When Lu3Pd6AgAu2 in C2/m is calculated with HSE12s, the atomic volume is 17.4 A^3/atom.

We ran hybrid DFT (HSE06) on LaZn3Al in I4mm and found that its atomic volume is 20.2 A^3/atom.

We ran SevenNet-l3i5 (machine-learned potential) on WPtAgAl in F-43m (remark: without LO-TO splitting) and found that its top zone-centre optical mode is 227 1/cm.

We ran DFT (r2SCAN) on AgInGeTe4 in I-4 and found that its formation energy per atom is -0.23 eV atom⁻¹.

We ran hybrid DFT (HSE06) on YNiAl2 in Cmcm (remark: doubtful: the average over energy may be far from the value at the Fermi level itself, and can even change the other way) and found that its DOS near E_F (about ±0.2 eV) is 0.333 states/eV per atom.

When HfZrMoRh in P4mm (at a pressure of 9 GPa) is calculated with DFT-LDA, the DOS near E_F (about ±0.2 eV) is 0.803 states/eV per atom and the average electron speed at the Fermi level is 3.498 10⁵ m/s.

When HfPdAgSi2 in I-4m2 is calculated with DFT (r2SCAN), the electrical resistivity at 300 K is 28.5 μΩ·cm.

When Ca3SnSe4 in Pm-3m is calculated with BEEF-vdW, the atomic volume is 27.7 A^3/atom.

When Sr6ZrO8 in Fm-3m (at a pressure of 6 GPa) is calculated with SCAN+rVV10, the atomic volume is 16.4 A^3/atom.

We ran r2SCAN+D3(BJ) on AgAl2O3Br in Cm and found that its calculated E_gap is 1.26 eV.

When Co3NiAl4 in Im-3m is calculated with MACE-MPA-0 (machine-learned potential) (remark: without LO-TO splitting), the top zone-centre optical mode is 356 1/cm.

When As2S5 in Fdd2 is calculated with DFT (PBEsol), the K_0 is 8 GPa.